First-principles data

We ran transition-state theory on optB88-vdW//r2SCAN+rVV10 (no better than guessing on published processes) on the initial uptake of tricarbonyl(trimethylenemethane)ruthenium after the inhibitor (dimethylamino)trimethylsilane (100 Pa; a full layer wherever it stays) on bare Ru(0001) compared with β-Si₃N₄(0001) terminated by 6.0 OH and 6.0 NH groups per nm² (precursor at 10 Pa) (remark: r2SCAN+rVV10 missed its lab check on sticking probabilities; first steps on ideal surfaces, not a film's selectivity; the limits are for a further step that takes 1 s or no time; the slab has a lower form; this approach missed its lab check on selectivity; uptake on Ru(0001) is rough; uptake on hydroxylated Si3N4 is rough) and found that its lower limit of log10 of the uptake rate on Ru(0001) over that on hydroxylated Si3N4 (150 °C) is 10.8, its lower limit of log10 of the uptake rate on Ru(0001) over that on hydroxylated Si3N4 (250 °C) is 8.6, its lower limit of log10 of the uptake rate on Ru(0001) over that on hydroxylated Si3N4 (350 °C) is 7.1, its upper limit of log10 of the uptake rate on Ru(0001) over that on hydroxylated Si3N4 (150 °C) is 19.2, its upper limit of log10 of the uptake rate on Ru(0001) over that on hydroxylated Si3N4 (250 °C) is 15.3 and its upper limit of log10 of the uptake rate on Ru(0001) over that on hydroxylated Si3N4 (350 °C) is 12.6.